DFT results

r2SCAN meta-GGA run on Ir₂CoCr (#63) finished: iridium electric field gradient (Vzz) = 7.91 ×10²¹ V/m², Ir-site field-gradient asymmetry parameter = 0.67, abs(CQ) for Ir = 156 MHz, highest Ir NQR frequency = 83.7 MHz
r2SCAN + spin-orbit coupling run on PdRh₂Ni₇ (#2) finished: orbital contribution to the Rh magnetic moment with spins oriented along [1 0.30 −0.04] = 0.055 μ_B, orbital contribution to the Pd magnetic moment with spins oriented along [1 0.30 −0.04] = 0.019 μ_B, orbital contribution to the Rh magnetic moment with spins oriented along [−0.61 1 −0.63] = 0.054 μ_B, orbital contribution to the Pd magnetic moment with spins oriented along [−0.61 1 −0.63] = 0.025 μ_B
r2SCAN+rVV10 run on OsEr₄Br₄ (#15) finished: osmium electric field gradient (Vzz) = 19.2 ×10²¹ V/m², Os-site field-gradient asymmetry parameter = 0.02, abs(CQ) for Os = 399 MHz, highest Os NQR frequency = 200 MHz
r2SCAN meta-GGA run on Ag₇YF₁₂ (#2) finished: electron effective mass at 25° from the normal to the bc plane = 13 m_e, electron effective mass me* (7° off the b-axis) = 32 m_e
HSE06 hybrid DFT run on Mn₆La₄O₁₉ (#197) finished: calculated energy gap = 0.3 eV
HSE06 + spin-orbit coupling run on Ba2Ca2BiSbO (I4mm) finished: undoped Seebeck coefficient at room temperature = -5 μV K⁻¹
r2SCAN meta-GGA run on In₃Ir₂La₂ (#12) finished: abs(CQ) for Ir = 380 MHz, highest Ir NQR frequency = 190 MHz
r2SCAN+rVV10 run on Tl2AuAsS4 (P21/m), 197Au Mössbauer spectrum finished: quadrupole splitting ΔEQ of Au = -5.59 mm/s, gold electric field gradient (Vzz) = -51.0 ×10²¹ V/m², Au-site field-gradient asymmetry parameter = 0.45